Calculated properties

## gaseous In(OMe)2, name: dimethoxoindium
B2GP-PLYP-D3(BJ)//ωB97X-D3(BJ) results
remark: not checked against measurements
vertical IP: 8.11 eV
adiabatic ionization potential: 7.37 eV
vertical electron affinity: 1.99 eV
EA_adiab: 2.56 eV
negative-ion vertical detachment energy: 2.93 eV

## gaseous MoCl3, name: molybdenum trichloride
ωB97X-D3(BJ) results
Hirshfeld charge of the molybdenum atom: 0.56 e
net charge on each Cl atom from Hirshfeld population analysis: -0.19 e
Hirshfeld spin on Mo: 2.69
Hirshfeld spin population ρ_spin of each Cl: 0.10

## freestanding 1T-PtSe2 monolayer with one Cl adatom
dielectric-dependent range-separated hybrid r²SCAN results
remark: such values missed their lab check
charge-state transition level (1+/0) referenced to the VBM: 0.84 eV
charge-state transition level (1+/0) under the CBM: 1.63 eV
ε(+1/0) vs. vacuum: -5.60 eV
charge-state transition level (0/1-) referenced to the VBM: 1.41 eV
charge-state transition level (0/1-) under the CBM: 1.06 eV
ε(0/-1) vs. vacuum: -5.03 eV

## the product complex of the gas-phase protolysis Al(CH3CH(CH3)O)(CH3)2 + HCl → Al(CH3)2Cl + CH3CH(CH3)OH, singlet
ωB97X-D3(BJ) results
d(H–O) for the bond formed by the reaction: 0.97 Å
H–O Mayer BO (bond made in the reaction): 0.93

## iPrOH adsorbed on hydroxylated monoclinic HfO2(-111), with 2.3 terminal OH and 2.3 bridging OH per nm², coverage 0.76 per nm², intact
rev-vdW-DF2//r²SCAN+rVV10 results
remark: not checked against measurements
adsorption energy (negative if bound): -1.34 eV

## pair of neutral Ne and W atoms in vacuum, lowest electronic state found, relative to the separate atoms
scalar-relativistic MP2 results
remark: not checked against measurements
energy relative to the separated atoms at R = 0.3 Å: 4538.6 eV
energy relative to the separated atoms at R = 0.35 Å: 3008.6 eV
energy relative to the separated atoms at R = 0.4 Å: 2075.8 eV
energy relative to the separated atoms at R = 0.45 Å: 1478.8 eV
energy relative to the separated atoms at R = 0.5 Å: 1074.8 eV
energy relative to the separated atoms at R = 0.6 Å: 583.6 eV

## bare Mo(110), reaction [C4H9S]* + AlEt3 → Et* + [C4H9S]AlEt2 (AlEt3 = triethylaluminium) at a full inhibitor layer of butanethiol (bound by BuSH → C4H9S* + ½ H2; 5.9 per nm²), less one molecule per cell,, 1.54 nm² cell
optB88-vdW//r²SCAN+rVV10 results
remark: not checked against measurements
E(adsorbed products) − E(separated reactants): 0.82 eV

## layer of atomic O on the Si-terminated tetragonal MoSi2(112) surface, 4.8 O atoms/nm²
rev-vdW-DF2 results
remark: this method missed its lab check on pure metals
mean adsorption energy per O atom (O taken from gaseous H2O minus H2, negative if exothermic): -1.07 eV

## V_O in amorphous In-Ga-Zn-O (In:Ga:Zn = 2:1:3 at. ratio), Fermi level at the conduction band minimum, against ½O2
r²SCAN results
remark: a learned potential made the glass; not checked against measurements
inter-sample standard deviation of the defect formation energy at its most stable site, charge +2: 0.26 eV
inter-sample standard deviation of the defect formation energy at its most stable site, charge 0: 0.19 eV

## amorphous Ga-Zn mixed oxide with a molar Ga-to-Zn ratio of 1:5, O atom (bonded to 4 Zn at 1.93 to 1.96 Å), defect-free, quenched sample 2
HSE06 on r²SCAN geometries results
remark: such values missed their lab check; a learned potential made the glass
¹⁷O quadrupole coupling C_Q (eQV_zz/h): -1.34 MHz

## cubic nickel monoaluminide (Pm-3m, No. 221), S interstitial migration
r²SCAN+rVV10 + harmonic transition-state theory on rescaled r²SCAN geometries and vibrations results
remark: not checked against measurements; the small cell strains the saddle, raising its energy; most of the impurity would be trapped at vacancies, so a measured diffusivity would be lower
base-10 logarithm of the diffusivity D (m²/s) at 100 °C: -12.9
base-10 logarithm of the diffusivity D (m²/s) at 400 °C: -10.4
base-10 logarithm of the diffusivity D (m²/s) at 800 °C: -9.3
diffusion activation energy Q (from the slope of the Arrhenius plot at 400 °C): 0.41 eV
log10 of the diffusion pre-exponential factor D0 (m²/s) at 400 °C: -7.3

## wurtzite Zn0.67Mg0.33O with Y on 12.5% of the cation sites and compensating vacancies on 6.25% of the cation sites, stress-free, one quasi-random Zn23Mg16Y6O48 cell
r²SCAN results
remark: the same calculation in r2SCAN+rVV10 missed its lab check
high-frequency relative permittivity ε∞ perpendicular to c: 3.55
out-of-plane optical dielectric constant (parallel to c): 3.58

## diamond cubic Si (Fd-3m), Ge on Si's site next to interstitial Si, charge 0, Cs symmetry, atom: the defect's Si, with 4 Si and 1 Ge as neighbours
HSE06 at r²SCAN's lattice results
ωE (stiffest axis, all other atoms clamped, 64-site cell, 1 k-point): 381 cm^-1

## an adlayer of iPr-dad on Si-terminated CoSi2(111), 1.49 nm² cell, iPr-dad: 1,4-diisopropyl-1,4-diazabutadiene
RPBE//rev-vdW-DF2 results
remark: not checked against measurements; a forced packing, past saturation
average adsorption energy per adsorbate at a coverage of 2.7 nm⁻² (negative if bound): 1.57 eV
average adsorption energy per adsorbate at a coverage of 3.4 nm⁻² (negative if bound): 4.45 eV

## gas-phase abstraction pathway from In(CH3)3 + H to In(CH2)(CH3)2 + H2
r²SCAN-D4//ωB97X-D3(BJ) results
remark: the same calculation in ωB97M-V missed its lab check on activation energies
enthalpy of the doublet transition state relative to the separated reactants at 298 K: 3.8 kJ/mol

## reaction Si(CH3)(OC(CF3)(CHC(CF3)(O)))* → hfac* + SiCH3* on Ir(111), hfac: hexafluoroacetylacetonate
harmonic transition-state theory on rev-vdW-DF2 results
remark: this method missed its lab check on barriers
200 °C forward rate constant, log10(k/s⁻¹): 7.1
300 °C forward rate constant, log10(k/s⁻¹): 8.2
400 °C forward rate constant, log10(k/s⁻¹): 9.0
log10 of the reverse rate constant in s⁻¹ at 300 °C, per site at unit coverages: 10.3